First-principles data

rutile-type TiO2 with 1 In on the Ti sublattice and 1 F on the O sublattice per 8-formula-unit cell, minimum-energy arrangement among those tried, cell and ions relaxed to zero stress, Cm, a ≤ b along the undistorted rutile axes, single-domain state, fixed cell, 0 K by r²SCAN+rVV10 with PBEsol's Born charges and ε∞ (remark: this method missed its lab check; undoped rutile TiO2 comes out much too soft) → mean static relative permittivity 119, εa(0) 145, static κ along the b axis 145, static dielectric tensor component εcc 66.3
monoclinic (P21/c) HfO2 with Si on 3.12% of the cation sites and uncompensated vacancies on 3.12% of the O sites, stress-free, one quasi-random Hf31SiO62 cell by DFT-PBEsol (remark: not checked against measurements) → average low-frequency dielectric constant at constant strain 19.0, mean optical dielectric constant 5.30, lowest principal low-frequency permittivity at constant strain, electronic plus ionic 15.2, intermediate principal value of the clamped static dielectric tensor 18.9, largest principal static dielectric constant at fixed strain 23.0
Al-substituted rutile TiO2 (8-f.u. supercell, 2 Al_Ti, 1 oxygen vacancy), lowest arrangement found, (101) film strained 50% of the way to the lattice of MoO2, space group P1, the ideal rutile cell's axes, single domain at 0 K and fixed strain by DFT-PBEsol (remark: the same calculation in r2SCAN+rVV10 missed its lab check; the cell is polar, so this may be a frozen ferroelectric's response; undoped rutile TiO2 comes out much too soft) → mean static relative permittivity 49.7, out-of-plane static dielectric constant 71.6, εa(0) 27.4, static κ along the b axis 29.7, static dielectric tensor component εcc 92.1
vacancy-compensated La-doped Hf0.5Zr0.5O2 (monoclinic, P21/c) with 6.25% La on cation sites and 1.56% vacancies on O sites, +1% biaxial strain relative to the polar phase's (111) plane, lowest-energy orientation for this phase, one Hf15Zr15La2O63 SQS cell by DFT (LDA) (remark: not checked against measurements) → average low-frequency dielectric constant at constant strain 20.2, static ε^S33 in the film frame, long axis at ~55° and twofold axis at ~55° to the film normal, normal within the obtuse monoclinic angle 21.0, mean optical dielectric constant 5.31, lowest principal low-frequency permittivity at constant strain, electronic plus ionic 18.0, intermediate principal value of the clamped static dielectric tensor 20.6, largest principal static dielectric constant at fixed strain 21.9
tetragonal (P42/nmc) Hf0.5Zr0.5O2 co-doped with Al on 6.25% and Ge on 3.12% of the cation sites, with compensating vacancies on 1.56% of the O sites, cell and ions relaxed to zero stress, single Zr15Hf14Al2GeO63 SQS cell by DFT-HSE06 (remark: the same calculation in r2SCAN+rVV10 missed its lab check; the tetragonal cell is distorted, and is tetragonal only on average) → average low-frequency dielectric constant at constant strain 28.2, lowest principal low-frequency permittivity at constant strain, electronic plus ionic 19.2, intermediate principal value of the clamped static dielectric tensor 32.1, largest principal static dielectric constant at fixed strain 33.3
polar orthorhombic (Pca21) Hf0.5Zr0.5O2 with Al on 6.25% of the cation sites and compensating vacancies on 1.56% of the O sites, (001) film at -3% biaxial strain, one quasi-random Hf15Zr15Al2O63 cell by DFT-r2SCAN (remark: not checked against measurements) → average low-frequency dielectric constant at constant strain 23.2, film k value (static, out-of-plane, fixed strain) 28.1, mean optical dielectric constant 4.80, static dielectric constant along the long a axis at fixed strain 19.4, strain-clamped static dielectric constant εbb 22.3, κ along the polar axis c (static, fixed strain) 28.1
aluminum-doped Hf0.5Zr0.5O2 in the polar Pca2_1 phase, Al on 6.25% of cation sites with compensating V_O on 1.56% of O sites, cell and ions relaxed to zero stress, single Hf15Zr15Al2O63 SQS cell by r²SCAN+rVV10 → average low-frequency dielectric constant at constant strain 25.3, static dielectric constant along the long a axis at fixed strain 20.1, strain-clamped static dielectric constant εbb 25.6, κ along the polar axis c (static, fixed strain) 30.2
monoclinic ZrO2, space group P21/c, with Ga on 12.5% and Ta on 12.5% of cation sites, cell and ions relaxed to zero stress, single Zr24Ga4Ta4O64 SQS cell by DFT-PBEsol → average low-frequency dielectric constant at constant strain 21.7, lowest principal low-frequency permittivity at constant strain, electronic plus ionic 18.2, intermediate principal value of the clamped static dielectric tensor 22.4, largest principal static dielectric constant at fixed strain 24.5
tetragonal (P42/nmc) Hf0.25Zr0.75O2 with Ge on 6.25% of the cation sites, stress-free, one quasi-random Zr23Hf7Ge2O64 cell by DFT-r2SCAN (remark: the same calculation in r2SCAN+rVV10 missed its lab check; the cell is held, and may deform if free) → average low-frequency dielectric constant at constant strain 55.4, lowest principal low-frequency permittivity at constant strain, electronic plus ionic 18.7, intermediate principal value of the clamped static dielectric tensor 64.3, largest principal static dielectric constant at fixed strain 83.2
tetragonal (P42/nmc) Hf0.5Zr0.5O2 co-doped with Y on 3.12% and Ga on 3.12% of the cation sites, with compensating vacancies on 1.56% of the O sites, cell and ions relaxed to zero stress, single Hf15Zr15YGaO63 SQS cell by r²SCAN+rVV10 (remark: this method missed its lab check; the tetragonal cell is distorted, and is tetragonal only on average; linear only in small fields) → average low-frequency dielectric constant at constant strain 41.9, lowest principal low-frequency permittivity at constant strain, electronic plus ionic 19.2, intermediate principal value of the clamped static dielectric tensor 46.0, largest principal static dielectric constant at fixed strain 60.6
Si-doped monoclinic ZrO2 (P21/c) with 12.5% of the cations substituted and the dopants clustered on neighboring sites, Zr28Si4O64 supercell, zero stress by r²SCAN+rVV10 (remark: the monoclinic phase is strongly distorted) → average low-frequency dielectric constant at constant strain 19.4, lowest principal low-frequency permittivity at constant strain, electronic plus ionic 16.5, intermediate principal value of the clamped static dielectric tensor 18.6, largest principal static dielectric constant at fixed strain 23.2
ZrO2 in the polar orthorhombic Pca2_1 structure with Al replacing 6.25% of the cations and O vacancies on 1.56% (compensating) and 1.56% (uncompensated) of the O sites, cell and ions relaxed to zero stress, single Zr30Al2O62 SQS cell by DFT-HSE06 (remark: not checked against measurements) → average low-frequency dielectric constant at constant strain 25.9, mean optical dielectric constant 4.76, static dielectric constant along the long a axis at fixed strain 20.9, strain-clamped static dielectric constant εbb 27.0, κ along the polar axis c (static, fixed strain) 29.9